Relaxed structures from a DFT study of interstitial H in amorphous Sn-Zn oxide (Sn:Zn = 2:1)

They can include metastable forms and reference structures, such as a clean host or a free molecule. Learned potentials proposed many of the starting structures, and made any amorphous part.

A periodic cell (HO95Sn38Zn19, charge +1), relaxed in r2SCAN:
153
Lattice="12.5189 0 0 0 12.5189 0 0 0 12.5189" pbc="T T T"
Sn 4.605 5.687 0.107
O 6.054 10.552 0.137
O 7.955 2.862 0.3
Sn 4.699 11.982 0.253
O 3.222 0.919 0.506
O 11.07 3.969 0.526
O 8.147 0.253 0.57
Sn 7.86 10.741 0.744
O 11.15 0.129 0.772
O 8.668 5.693 0.771
O 1.443 8.783 0.858
Sn 11.539 2.063 1.04
O 7.632 8.314 1.19
Zn 4.925 2.106 1.299
O 3.134 6.673 1.269
Sn 3.46 8.819 1.642
Sn 1.794 12.323 1.566
Zn 12.264 5.234 1.702
O 3.452 10.912 1.655
O 5.668 5.748 1.816
Zn 9.468 8.769 1.933
O 0.734 1.573 2.021
Sn 8.155 1.731 2.022
O 5.477 0.161 2.052
O 10.034 2.115 2.367
O 0.572 11.073 2.438
Zn 11.123 11.557 2.389
Zn 9.357 5.535 2.532
O 6.494 2.695 2.557
O 3.853 3.1 2.597
O 12.35 7.069 2.638
Sn 0.453 9.01 2.629
O 8.633 10.728 2.571
O 1.231 4.382 2.735
Sn 6.862 7.202 2.672
O 11.022 9.565 2.662
O 5.148 8.526 2.757
Zn 2.401 5.945 3.12
Sn 2.006 2.599 3.237
Sn 5.419 4.234 3.223
O 10.937 4.891 3.224
O 2.704 0.598 3.316
O 8.921 7.317 3.29
O 2.362 8.509 3.326
Sn 4.447 12.153 3.636
O 7.857 0.742 3.768
O 7.093 5.28 3.792
O 3.971 5.32 4.212
Sn 11.931 6.115 4.412
O 10.603 11.829 4.444
Sn 8.416 11.36 4.457
O 6.815 7.874 4.604
O 6.437 10.798 4.628
O 0.313 9.296 4.698
Zn 10.997 9.721 4.746
O 1.364 6.397 4.827
Sn 5.24 9.118 4.769
O 3.885 10.626 4.768
O 0.117 1.63 4.856
O 5.16 0.649 5.222
O 2.247 3.193 5.165
O 5.614 3.462 5.22
H 5.246 6.36 5.292
O 9.152 9.667 5.307
Sn 6.96 1.541 5.442
O 10.85 7.537 5.411
Sn 8.751 7.683 5.39
Sn 1.845 8.261 5.448
O 3.828 7.803 5.538
O 8.926 5.693 5.748
Sn 7.182 4.782 5.813
O 11.823 4.682 5.884
Sn 11.524 0.331 5.962
O 8.22 3.022 6.003
Sn 3.756 4.332 5.989
O 8.202 12.477 6.142
Sn 0.43 3.061 6.199
O 5.591 6.054 6.15
Zn 5.441 11.431 6.363
Zn 10.17 4.677 6.84
O 5.675 8.995 6.889
O 2.269 9.534 6.915
O 0.526 12.098 7.039
O 11.409 2.049 7.162
Zn 11.428 7.904 7.224
O 6.456 1.572 7.402
O 0.929 7.283 7.379
O 8.349 7.724 7.387
Zn 2.317 11.425 7.378
O 3.789 3.081 7.535
O 3.417 5.682 7.525
Sn 4.493 7.403 7.451
O 10.476 11.832 7.454
O 1.365 4.06 7.589
Zn 4.492 1.354 7.656
O 4.125 11.906 7.738
O 6.898 4.619 7.819
O 6.643 11.174 7.902
O 10.919 6.257 8.146
O 12.047 9.394 8.133
Sn 8.514 11.959 8.139
Zn 0.299 5.569 8.236
Sn 7.723 2.872 8.264
Sn 7.177 9.001 8.371
O 9.487 3.948 8.507
O 9.013 1.328 8.605
Sn 1.448 8.803 8.651
Sn 12.033 11.323 8.741
O 8.794 10.114 8.902
Sn 2.839 4.234 9.031
O 5.902 7.232 8.969
O 3.467 8.278 8.986
Sn 10.793 2.15 9.202
O 1.527 10.835 9.223
O 12.074 3.581 9.441
Sn 9.507 6.047 9.502
Sn 5.414 11.681 9.538
O 4.811 1.068 9.552
Zn 6.349 5.394 9.559
O 11.855 0.562 9.812
O 4.707 4.441 9.849
O 5.918 9.656 9.891
O 1.369 5.355 9.953
O 6.923 2.747 10.145
O 7.413 12.291 10.158
O 2.821 2.697 10.418
O 8.852 7.753 10.376
O 11.276 10.596 10.459
O 8.025 5.205 10.591
Sn 4.756 8.133 10.604
O 1.231 8.573 10.645
Zn 9.727 9.518 10.591
Sn 4.88 2.636 10.766
O 9.683 2.344 11.015
O 10.655 5.355 10.99
O 3.986 11.398 10.97
O 3.458 6.456 11.138
Zn 2.132 10.525 11.103
Sn 12.499 4.367 11.198
Sn 7.793 1.359 11.362
Zn 1.864 1.39 11.487
Zn 11.76 11.977 11.63
O 5.957 6.925 11.739
O 0.349 2.514 12.004
Sn 9.238 4.224 12.039
Sn 1.816 7.277 12.023
O 5.732 1.225 12.091
Zn 7.933 7.16 12.072
O 3.649 8.912 12.112
O 1.236 12.018 12.089
O 4.787 3.732 12.508
O 0.598 5.777 12.513
O 9.402 9.85 12.5

A periodic cell (HO95Sn38Zn19, charge +1), relaxed in HSE06:
153
Lattice="12.5189 0 0 0 12.5189 0 0 0 12.5189" pbc="T T T"
Sn 4.612 5.703 0.112
O 6.068 10.597 0.14
O 7.977 2.853 0.31
Sn 4.697 11.999 0.266
O 3.225 0.924 0.524
O 11.076 3.943 0.542
O 8.147 0.278 0.586
Sn 7.859 10.786 0.75
O 11.173 0.149 0.788
O 8.697 5.665 0.754
O 1.453 8.776 0.855
Sn 11.562 2.068 1.071
O 7.611 8.274 1.198
Zn 4.969 2.133 1.288
O 3.148 6.688 1.261
Sn 3.459 8.829 1.632
O 3.449 10.911 1.621
Sn 1.814 12.323 1.573
Zn 12.294 5.247 1.689
O 5.665 5.752 1.822
Zn 9.441 8.797 1.94
O 0.751 1.572 2.044
Sn 8.172 1.747 2.039
O 5.467 0.166 2.064
O 10.043 2.109 2.377
O 0.603 11.071 2.442
Zn 11.168 11.579 2.413
Zn 9.395 5.568 2.508
O 6.523 2.726 2.559
O 3.89 3.11 2.594
O 12.353 7.084 2.638
Sn 0.457 9.012 2.619
O 11.033 9.583 2.636
O 8.587 10.713 2.581
O 1.281 4.383 2.675
Sn 6.851 7.203 2.685
O 5.13 8.529 2.756
Zn 2.407 5.956 3.123
Sn 2.046 2.62 3.195
Sn 5.429 4.247 3.239
O 10.967 4.917 3.216
O 2.728 0.618 3.309
O 8.911 7.314 3.295
O 2.359 8.525 3.313
Sn 4.463 12.19 3.657
O 7.863 0.743 3.777
O 7.057 5.311 3.819
O 3.967 5.314 4.224
Sn 11.922 6.142 4.413
Sn 8.406 11.354 4.461
O 10.595 11.83 4.467
O 6.813 7.914 4.583
O 6.434 10.805 4.648
O 0.304 9.273 4.681
Zn 10.992 9.726 4.715
O 3.899 10.649 4.748
O 1.346 6.418 4.82
Sn 5.23 9.129 4.753
O 0.079 1.594 4.892
O 2.202 3.196 5.122
O 5.188 0.665 5.232
O 5.586 3.488 5.232
H 5.238 6.351 5.293
O 9.15 9.663 5.267
O 10.833 7.529 5.422
Sn 8.731 7.692 5.382
Sn 1.841 8.27 5.435
Sn 6.995 1.522 5.465
O 3.817 7.822 5.528
Sn 7.156 4.785 5.828
O 8.882 5.714 5.772
O 11.806 4.683 5.865
Sn 11.505 0.314 5.999
O 8.2 3.036 5.981
Sn 3.719 4.291 5.964
Sn 0.387 3.053 6.178
O 5.622 6.11 6.15
O 8.206 12.461 6.152
Zn 5.417 11.414 6.375
Zn 10.149 4.7 6.835
O 5.628 9.02 6.877
O 2.236 9.528 6.91
O 0.495 12.072 7.065
O 11.393 2.035 7.172
Zn 11.419 7.891 7.239
O 6.476 1.591 7.406
O 0.919 7.281 7.385
Sn 4.484 7.384 7.426
O 8.314 7.803 7.352
Zn 2.303 11.417 7.4
O 3.738 3.039 7.496
O 3.428 5.644 7.48
O 10.459 11.815 7.482
O 1.347 4.027 7.561
Zn 4.518 1.348 7.661
O 6.91 4.61 7.825
O 4.117 11.907 7.758
O 6.634 11.193 7.916
Zn 0.32 5.559 8.219
O 10.909 6.239 8.161
O 12.041 9.38 8.159
Sn 8.507 11.954 8.161
Sn 7.733 2.877 8.284
Sn 7.127 9.038 8.333
O 9.499 3.921 8.502
O 9.002 1.317 8.608
Sn 1.44 8.791 8.648
Sn 12.02 11.304 8.759
O 5.891 7.241 8.943
O 8.738 10.116 8.937
Sn 2.838 4.191 8.994
O 3.453 8.232 8.96
Sn 10.782 2.14 9.199
O 1.515 10.813 9.23
O 12.076 3.54 9.463
O 4.839 1.072 9.557
Zn 6.354 5.404 9.559
Sn 9.554 6.022 9.552
Sn 5.412 11.688 9.555
O 11.829 0.549 9.806
O 4.705 4.416 9.794
O 1.392 5.297 9.926
O 5.87 9.652 9.863
O 6.923 2.745 10.151
O 7.4 12.302 10.18
O 2.84 2.679 10.398
O 8.931 7.708 10.426
O 11.269 10.599 10.476
O 8.059 5.172 10.578
Sn 4.741 8.108 10.576
O 1.254 8.548 10.636
Zn 9.722 9.509 10.606
Sn 4.884 2.647 10.754
O 9.662 2.336 11.002
O 10.692 5.304 11.008
O 3.996 11.42 10.987
O 3.459 6.448 11.148
Zn 2.14 10.539 11.101
Sn 0.017 4.344 11.19
Sn 7.784 1.368 11.372
Zn 1.884 1.4 11.506
Zn 11.771 11.993 11.634
O 5.955 6.894 11.691
O 0.378 2.528 12.039
Sn 9.262 4.195 12.043
Sn 1.834 7.281 12.027
O 5.726 1.243 12.095
Zn 7.939 7.14 12.085
O 3.67 8.889 12.105
O 1.246 12.024 12.107
O 4.784 3.758 12.479
O 0.613 5.78 12.479
O 9.363 9.855 12.517

A periodic cell (HO95Sn38Zn19, charge -1), relaxed in r2SCAN:
153
Lattice="12.5189 0 0 0 12.5189 0 0 0 12.5189" pbc="T T T"
O 4.779 3.762 0
O 0.55 5.768 0.019
O 9.468 9.944 0.044
Sn 4.615 5.717 0.09
O 6.018 10.522 0.204
Sn 4.704 12 0.247
O 7.923 2.848 0.299
O 3.207 0.923 0.524
O 11.066 3.951 0.533
O 8.111 0.246 0.573
O 11.143 0.129 0.737
Sn 7.847 10.728 0.737
O 1.411 8.744 0.818
O 8.677 5.657 0.92
Sn 11.535 2.05 1.047
O 3.123 6.67 1.227
O 7.647 8.354 1.215
Zn 4.866 2.118 1.302
Sn 3.437 8.809 1.597
O 3.436 10.912 1.646
Sn 1.774 12.327 1.565
Zn 12.167 5.227 1.728
O 5.68 5.757 1.812
Zn 9.486 8.732 1.92
O 0.713 1.554 2.047
Sn 8.121 1.725 2
O 5.459 0.16 2.053
Zn 11.075 11.513 2.317
O 10.004 2.11 2.35
O 0.551 11.046 2.39
O 6.462 2.697 2.54
O 8.678 10.794 2.544
O 3.809 3.069 2.623
O 12.309 7.052 2.64
Sn 0.45 8.98 2.609
O 11.023 9.541 2.65
O 1.159 4.351 2.743
Sn 6.845 7.216 2.671
O 5.128 8.527 2.729
Zn 9.123 5.363 2.781
Zn 2.355 5.903 3.101
Sn 5.398 4.241 3.214
O 2.672 0.569 3.336
Sn 1.956 2.587 3.325
O 10.861 4.893 3.263
O 8.906 7.321 3.302
O 2.352 8.494 3.287
Sn 4.414 12.114 3.611
O 7.817 0.748 3.74
O 7.172 5.228 3.764
O 3.937 5.317 4.12
Sn 11.883 6.11 4.426
Sn 8.392 11.379 4.415
O 10.67 11.873 4.402
O 6.776 7.835 4.607
O 6.43 10.752 4.617
O 0.322 9.293 4.676
Zn 11.031 9.775 4.735
O 0.23 1.703 4.829
O 1.323 6.391 4.802
Sn 5.192 9.059 4.768
O 3.871 10.599 4.757
O 5.143 0.62 5.18
O 2.267 3.311 5.212
O 5.614 3.433 5.162
O 9.185 9.716 5.21
Sn 8.739 7.737 5.342
Sn 6.903 1.588 5.375
O 10.835 7.545 5.435
O 3.779 7.779 5.539
Sn 1.82 8.237 5.468
O 8.863 5.754 5.843
Sn 11.62 0.344 5.902
O 11.778 4.707 5.93
Sn 7.12 4.817 5.857
O 8.179 3.028 5.953
Sn 3.85 4.488 5.989
O 8.228 12.492 6.086
Sn 0.447 3.128 6.223
O 5.469 5.886 6.241
Zn 5.458 11.432 6.334
O 5.616 9 6.874
O 2.253 9.571 6.886
Zn 10.151 4.823 6.99
O 0.593 12.111 7.014
O 11.471 1.997 7.13
O 6.451 1.499 7.348
O 0.942 7.307 7.333
Zn 11.407 7.885 7.263
O 8.361 8.036 7.26
Sn 4.553 7.314 7.407
Zn 2.373 11.432 7.374
O 10.55 11.78 7.364
O 3.824 3.168 7.516
Zn 4.484 1.422 7.633
O 3.281 5.738 7.57
O 1.319 4.041 7.693
O 4.166 11.947 7.725
O 6.865 4.452 7.847
O 6.678 11.184 7.876
Sn 8.604 11.867 8.007
O 12.081 9.403 8.104
Sn 7.76 2.749 8.215
Zn 0.332 5.609 8.288
H 8.334 6.134 8.336
O 11.008 6.266 8.264
Sn 7.115 9.082 8.346
O 9.546 3.698 8.455
Sn 1.488 8.804 8.62
O 8.991 1.162 8.694
Sn 12.079 11.321 8.713
O 3.496 8.265 8.934
Sn 2.858 4.266 9.041
O 5.952 7.247 8.983
O 8.78 10.128 8.977
Sn 10.773 2.135 9.189
O 1.568 10.832 9.225
O 4.805 1.13 9.525
O 12.091 3.517 9.497
Zn 6.458 5.364 9.521
Sn 5.431 11.746 9.537
Sn 9.448 6.175 9.602
O 11.873 0.554 9.77
O 4.74 4.496 9.87
O 5.868 9.701 9.867
O 1.369 5.364 10.015
O 6.954 2.722 10.12
O 7.311 12.231 10.295
O 2.849 2.734 10.436
O 11.323 10.604 10.44
O 8.951 7.822 10.628
Sn 4.742 8.15 10.573
O 1.205 8.528 10.596
Zn 9.765 9.565 10.659
Sn 4.915 2.679 10.761
O 7.962 5.251 10.814
O 9.687 2.304 11.047
O 10.61 5.316 10.997
O 3.991 11.465 10.96
O 3.465 6.482 11.117
Zn 2.169 10.511 11.114
Sn 12.465 4.35 11.221
Sn 7.803 1.343 11.352
Zn 1.896 1.417 11.501
Zn 11.788 12.008 11.594
O 5.921 7.044 11.82
O 0.368 2.506 12.039
Sn 1.776 7.231 11.973
O 5.701 1.262 12.107
Sn 9.205 4.237 12.104
O 3.601 8.974 12.054
O 1.25 12.019 12.076
Zn 7.919 7.089 12.155

A periodic cell (HO95Sn38Zn19, charge -1), relaxed in HSE06:
153
Lattice="12.5189 0 0 0 12.5189 0 0 0 12.5189" pbc="T T T"
O 9.412 9.962 0.045
Sn 4.611 5.735 0.102
O 7.947 2.85 0.301
O 6.003 10.549 0.252
Sn 4.699 12.023 0.264
O 3.204 0.929 0.537
O 11.073 3.938 0.519
O 8.113 0.283 0.604
Sn 7.83 10.793 0.723
O 11.174 0.152 0.752
O 1.416 8.748 0.825
O 8.698 5.628 0.889
Sn 11.562 2.066 1.062
O 3.129 6.692 1.227
O 7.621 8.305 1.224
Zn 4.895 2.147 1.297
Sn 3.434 8.828 1.601
O 3.429 10.92 1.629
Sn 1.788 12.336 1.57
Zn 12.186 5.245 1.711
O 5.668 5.769 1.822
Zn 9.44 8.791 1.94
Sn 8.146 1.759 2.015
O 5.437 0.174 2.07
O 0.729 1.564 2.063
O 10.024 2.12 2.351
O 0.592 11.05 2.409
Zn 11.153 11.556 2.355
O 6.492 2.727 2.543
O 3.836 3.086 2.619
O 12.312 7.07 2.643
Sn 0.45 8.985 2.61
O 11.033 9.573 2.624
O 8.592 10.745 2.551
O 1.19 4.354 2.703
Zn 9.15 5.415 2.743
Sn 6.825 7.226 2.693
O 5.107 8.533 2.744
Zn 2.357 5.913 3.111
Sn 5.41 4.257 3.222
O 2.682 0.594 3.333
Sn 1.989 2.613 3.3
O 10.877 4.924 3.25
O 8.889 7.338 3.318
O 2.346 8.511 3.283
Sn 4.407 12.14 3.624
O 7.825 0.748 3.733
O 7.147 5.259 3.776
O 3.934 5.304 4.128
Sn 11.874 6.132 4.425
Sn 8.363 11.365 4.405
O 10.684 11.876 4.415
O 6.761 7.856 4.611
O 0.31 9.269 4.671
Zn 11.022 9.787 4.709
O 3.875 10.615 4.739
O 6.423 10.748 4.654
O 1.304 6.41 4.797
Sn 5.178 9.072 4.772
O 0.225 1.675 4.853
O 5.164 0.626 5.175
O 2.243 3.322 5.185
O 5.611 3.436 5.155
O 9.177 9.715 5.185
Sn 8.723 7.743 5.348
Sn 6.915 1.593 5.361
O 10.819 7.537 5.444
O 3.77 7.792 5.541
Sn 1.813 8.24 5.468
Sn 11.635 0.329 5.917
O 8.169 3.034 5.914
O 11.77 4.702 5.906
Sn 7.113 4.812 5.859
O 8.834 5.771 5.86
Sn 3.847 4.471 5.978
O 8.225 12.473 6.07
Sn 0.422 3.121 6.202
O 5.461 5.866 6.253
Zn 5.46 11.444 6.353
O 5.584 9.004 6.879
O 2.234 9.56 6.89
Zn 10.142 4.831 6.989
O 0.584 12.088 7.036
O 11.466 1.973 7.128
O 8.323 8.074 7.247
O 6.466 1.514 7.323
O 0.949 7.307 7.334
Zn 11.421 7.865 7.269
Sn 4.541 7.295 7.396
Zn 2.376 11.418 7.394
O 10.56 11.754 7.361
O 3.8 3.143 7.482
O 3.274 5.71 7.546
Zn 4.506 1.415 7.643
O 1.3 3.997 7.68
O 4.17 11.947 7.747
O 6.9 4.444 7.843
O 6.681 11.208 7.906
Sn 8.626 11.839 7.964
O 12.086 9.386 8.125
Sn 7.761 2.732 8.222
Zn 0.355 5.596 8.273
H 8.386 6.151 8.327
O 11.022 6.244 8.271
Sn 7.076 9.097 8.333
O 9.548 3.642 8.417
Sn 1.487 8.793 8.625
O 8.961 1.115 8.704
Sn 12.08 11.3 8.724
O 3.486 8.228 8.924
Sn 2.853 4.224 9.01
O 5.938 7.248 8.965
O 8.742 10.132 8.981
Sn 10.757 2.109 9.177
O 1.564 10.81 9.236
O 4.857 1.131 9.527
O 12.08 3.463 9.52
Zn 6.458 5.359 9.511
Sn 9.468 6.186 9.618
Sn 5.446 11.748 9.569
O 11.847 0.532 9.756
O 4.731 4.471 9.823
O 5.834 9.69 9.855
O 1.384 5.3 9.991
O 6.956 2.713 10.119
O 2.871 2.702 10.405
O 11.321 10.602 10.447
O 7.272 12.203 10.421
Sn 4.726 8.126 10.559
O 1.219 8.498 10.591
O 9.006 7.8 10.669
Zn 9.75 9.575 10.667
Sn 4.918 2.687 10.753
O 7.988 5.234 10.787
O 9.66 2.293 11.023
O 10.624 5.282 10.977
O 4.005 11.486 10.98
O 3.453 6.477 11.135
Zn 2.185 10.526 11.119
Sn 12.478 4.337 11.206
Sn 7.792 1.354 11.367
Zn 1.908 1.43 11.515
Zn 11.796 12.013 11.597
O 5.913 7.014 11.781
Sn 1.786 7.244 11.992
O 5.685 1.292 12.122
O 0.394 2.525 12.063
Sn 9.222 4.221 12.078
O 3.611 8.958 12.055
O 1.257 12.024 12.094
Zn 7.923 7.074 12.168
O 4.772 3.793 12.491
O 0.552 5.778 12.5

A periodic cell (HO95Sn38Zn19, charge +1), relaxed in r2SCAN:
153
Lattice="12.5189 0 0 0 12.5189 0 0 0 12.5189" pbc="T T T"
O 4.782 3.732 0.015
O 0.583 5.75 0.042
Sn 4.599 5.688 0.094
O 6.075 10.552 0.155
Sn 4.724 11.988 0.249
O 7.946 2.849 0.295
O 8.15 0.235 0.542
O 3.235 0.925 0.522
O 11.065 3.927 0.537
Sn 7.891 10.717 0.74
O 11.148 0.102 0.751
O 8.661 5.677 0.832
O 1.444 8.775 0.83
Sn 11.543 2.024 1.056
O 3.11 6.666 1.241
O 7.637 8.344 1.172
Zn 4.834 2.11 1.327
Sn 3.462 8.819 1.612
Sn 1.798 12.323 1.574
Zn 12.138 5.201 1.712
O 3.463 10.916 1.662
O 5.657 5.78 1.822
Zn 9.503 8.711 1.882
O 0.736 1.55 2.043
Sn 8.133 1.702 1.997
O 5.482 0.169 2.052
Zn 11.073 11.5 2.345
O 10.014 2.093 2.358
O 0.558 11.064 2.415
O 6.467 2.678 2.518
O 8.73 10.804 2.549
O 3.809 3.176 2.647
O 12.485 7.013 2.642
Sn 0.474 9.006 2.614
Zn 9.121 5.412 2.712
Sn 6.856 7.245 2.659
O 11.037 9.502 2.653
O 1.111 4.327 2.787
O 5.146 8.527 2.754
Zn 2.162 5.987 2.977
Sn 5.449 4.24 3.185
O 10.843 4.953 3.235
O 2.723 0.6 3.326
Sn 1.962 2.583 3.329
O 8.9 7.345 3.283
O 2.375 8.506 3.304
Sn 4.459 12.129 3.628
O 7.163 5.242 3.747
O 7.85 0.757 3.764
O 3.89 5.441 4.126
Sn 11.912 6.107 4.42
Sn 8.43 11.382 4.446
O 10.646 11.849 4.439
H 4.111 6.333 4.501
O 6.788 7.806 4.627
O 6.462 10.768 4.598
O 0.327 9.298 4.681
Zn 11.016 9.732 4.743
O 1.349 6.386 4.84
Sn 5.247 9.092 4.784
O 3.909 10.617 4.788
O 0.255 1.678 4.855
O 5.581 3.474 5.146
O 5.178 0.636 5.206
O 2.317 3.31 5.215
O 9.166 9.69 5.287
Sn 6.955 1.568 5.429
O 10.849 7.548 5.409
Sn 8.751 7.708 5.372
Sn 1.834 8.244 5.449
O 3.819 7.741 5.479
O 8.898 5.712 5.734
Sn 7.117 4.861 5.848
Sn 11.586 0.347 5.939
O 11.813 4.682 5.892
O 8.17 3.08 5.997
Sn 3.858 4.396 6.07
O 8.201 12.495 6.13
Sn 0.479 3.108 6.225
O 5.417 5.855 6.209
Zn 5.458 11.443 6.342
Zn 10.139 4.686 6.826
O 5.652 8.958 6.875
O 2.292 9.519 6.894
O 0.565 12.098 7.022
O 11.446 2.048 7.129
Zn 11.418 7.903 7.237
O 6.441 1.604 7.385
O 0.903 7.278 7.38
Sn 4.541 7.309 7.414
O 8.332 7.755 7.353
Zn 2.347 11.407 7.369
O 10.505 11.838 7.427
O 3.823 3.119 7.592
O 3.288 5.714 7.585
Zn 4.481 1.37 7.67
O 1.329 4.03 7.694
O 4.147 11.917 7.731
O 7.013 4.667 7.884
O 6.659 11.155 7.874
O 12.076 9.403 8.105
Sn 8.54 11.943 8.115
O 10.904 6.253 8.153
Sn 7.74 2.87 8.254
Zn 0.292 5.58 8.277
Sn 7.166 9.011 8.357
O 9.529 3.916 8.51
O 9.023 1.317 8.581
Sn 1.477 8.789 8.635
Sn 12.054 11.32 8.723
O 3.495 8.256 8.944
O 8.803 10.105 8.899
O 5.929 7.234 8.975
Sn 2.833 4.26 9.081
Sn 10.797 2.145 9.194
O 1.553 10.823 9.212
O 12.064 3.572 9.485
Sn 9.519 6.012 9.53
Sn 5.425 11.688 9.525
O 4.806 1.073 9.558
Zn 6.366 5.4 9.59
O 11.875 0.559 9.791
O 4.717 4.462 9.889
O 5.918 9.665 9.882
O 1.346 5.371 10.011
O 6.928 2.743 10.133
O 7.413 12.291 10.13
O 8.877 7.731 10.389
O 11.286 10.595 10.438
O 2.833 2.714 10.453
O 8.035 5.198 10.636
Sn 4.753 8.131 10.577
O 1.24 8.56 10.628
Zn 9.749 9.497 10.578
Sn 4.895 2.638 10.776
O 9.68 2.332 11.011
O 10.657 5.349 11.033
O 4.003 11.41 10.971
O 3.454 6.464 11.129
Zn 2.159 10.516 11.099
Sn 12.49 4.342 11.239
Sn 7.801 1.353 11.344
Zn 1.878 1.386 11.494
Zn 11.786 11.973 11.609
O 5.953 6.926 11.739
O 0.355 2.487 12.028
Sn 1.785 7.242 12
O 5.741 1.228 12.091
Sn 9.234 4.22 12.084
Zn 7.937 7.122 12.076
O 3.668 8.931 12.094
O 1.26 12.016 12.087
O 9.443 9.832 12.499

A periodic cell (HO95Sn38Zn19, charge +1), relaxed in HSE06:
153
Lattice="12.5189 0 0 0 12.5189 0 0 0 12.5189" pbc="T T T"
O 4.703 3.742 0.01
Sn 4.591 5.686 0.09
O 0.585 5.753 0.052
O 7.983 2.953 0.294
Sn 4.702 12.037 0.316
O 3.196 0.936 0.543
O 11.094 3.933 0.469
O 5.982 10.555 0.486
Sn 7.837 10.994 0.541
O 11.142 0.133 0.687
O 8.214 0.427 0.666
O 8.718 5.7 0.684
O 1.483 8.798 0.813
Sn 11.555 2.032 1.022
O 3.12 6.7 1.233
O 7.563 8.234 1.239
Zn 4.822 2.147 1.372
Sn 3.528 8.858 1.581
Sn 1.775 12.349 1.554
Zn 12.229 5.188 1.735
O 3.421 10.935 1.671
O 5.625 5.766 1.802
Zn 9.314 8.893 1.906
O 0.733 1.587 2.017
O 5.367 0.251 2.129
Sn 8.19 1.905 2.054
O 0.53 11.08 2.334
Zn 11.073 11.519 2.289
O 10.086 2.177 2.365
Zn 9.396 5.703 2.438
O 8.637 10.813 2.441
Sn 0.444 9.034 2.527
O 6.488 2.765 2.592
O 11.007 9.5 2.569
O 3.773 3.173 2.687
O 0.088 7.026 2.679
Sn 6.816 7.206 2.747
O 5.122 8.496 2.814
O 1.136 4.352 2.86
Zn 2.157 6.04 3.018
Sn 5.369 4.29 3.205
O 10.916 5.044 3.235
O 2.383 8.564 3.227
O 2.647 0.591 3.348
O 8.895 7.371 3.318
Sn 1.929 2.577 3.373
O 7.84 0.765 3.687
Sn 4.362 12.123 3.661
O 6.966 5.368 3.82
O 3.845 5.486 4.16
Sn 8.396 11.385 4.326
O 10.698 11.868 4.367
Sn 11.975 6.154 4.47
H 4.095 6.366 4.536
O 0.342 9.393 4.576
O 6.829 7.895 4.673
Zn 11.008 9.74 4.679
O 6.435 10.813 4.651
O 0.344 1.708 4.807
Sn 5.289 9.137 4.815
O 3.849 10.563 4.759
O 1.353 6.561 4.965
O 5.489 3.484 5.135
O 5.145 0.625 5.192
O 2.299 3.369 5.237
Sn 1.96 8.454 5.225
O 9.155 9.719 5.214
Sn 6.889 1.615 5.281
O 10.872 7.571 5.428
Sn 8.769 7.718 5.394
O 3.873 7.78 5.46
O 8.118 3.09 5.694
Sn 11.733 0.294 5.835
Sn 7.09 4.835 5.831
O 8.841 5.738 5.765
O 11.817 4.68 5.894
O 8.2 12.47 6.014
Sn 3.857 4.388 6.096
Sn 0.482 3.112 6.221
O 5.407 5.84 6.275
Zn 5.558 11.524 6.425
Zn 10.067 4.638 6.787
O 5.631 9.005 6.924
O 2.22 9.369 6.92
O 0.658 12.017 6.957
O 11.531 1.929 7.062
O 6.462 1.577 7.254
Zn 11.479 7.765 7.281
O 10.62 11.791 7.292
Sn 4.502 7.307 7.404
O 8.341 7.818 7.371
Zn 2.432 11.276 7.407
O 3.835 3.076 7.588
O 3.266 5.672 7.595
Zn 4.507 1.33 7.724
O 1.284 3.844 7.804
O 7.034 4.495 7.832
O 0.733 7.044 7.797
Sn 8.691 11.822 7.843
O 4.189 11.889 7.784
O 6.727 11.247 8.002
O 10.705 6.136 8.125
O 12.077 9.366 8.071
O 9.54 3.469 8.229
Sn 7.716 2.698 8.273
Sn 7.141 9.012 8.373
Zn 0.162 5.334 8.468
Sn 1.422 8.665 8.685
Sn 12.12 11.279 8.658
O 8.892 1.017 8.808
O 8.813 10.112 8.843
O 5.916 7.209 8.94
O 3.486 8.226 8.943
Sn 10.761 2.073 9.111
Sn 2.856 4.173 9.071
O 1.57 10.733 9.2
O 11.858 3.635 9.535
Zn 6.384 5.346 9.469
O 5.091 1.06 9.556
Sn 9.539 6.292 9.638
O 11.904 0.55 9.682
Sn 5.535 11.658 9.676
O 4.737 4.414 9.882
O 5.929 9.617 9.916
O 1.413 5.159 10.117
O 6.977 2.722 10.169
O 2.926 2.559 10.366
O 8.128 5.165 10.438
O 11.315 10.624 10.385
O 8.771 7.886 10.461
Sn 4.74 8.068 10.554
Zn 9.698 9.667 10.583
O 1.266 8.53 10.68
Sn 4.924 2.619 10.804
O 7.296 12.034 10.832
O 9.675 2.339 10.981
O 10.693 5.487 11.044
O 4.036 11.46 11.023
O 3.441 6.464 11.143
Zn 2.189 10.496 11.097
Sn 12.477 4.314 11.279
Sn 7.822 1.38 11.412
Zn 1.908 1.37 11.482
Zn 11.832 12.016 11.542
O 5.944 6.861 11.679
O 0.365 2.458 11.993
Sn 9.271 4.239 11.954
Sn 1.8 7.23 12.053
Zn 7.865 7.198 12.142
O 3.732 8.932 12.083
O 1.272 12.009 12.064
O 5.711 1.301 12.192
O 9.303 9.915 12.467
